Computed values

HSE06 predicts that an oxygen vacancy paired with strontium incorporated on the lanthanum sublattice in hexagonal La2O3 (charge 0, spin 1/2, on the O site with 6 La at a mean 2.73 Å, about Cs symmetry, nucleus: La with 6 O at 2.30 to 2.71 Å, 4.12 Å from the atom with the most spin, mean of 2 alike) (remark: the isotropic part lacks core polarization) has a ¹³⁹La isotropic hyperfine coupling constant of 123 MHz and an anisotropic ¹³⁹La hyperfine coupling constant b (A∥ = a + 2b) of 20.7 MHz.
PBEsol on HSE06 geometries predicts that scandium incorporated on the hafnium sublattice paired with lanthanum incorporated on the hafnium sublattice in baddeleyite-type HfO2 (charge -1, spin 1/2, about C1 symmetry, nucleus: La with 7 O at 2.23 to 2.47 Å, part of the defect, 2.35 Å from the atom with the most spin) (remark: this charge is never the stable one; the isotropic part lacks core polarization) has a ¹³⁹La isotropic hyperfine coupling constant of 124 MHz and an anisotropic ¹³⁹La hyperfine coupling constant b (A∥ = a + 2b) of 43.7 MHz.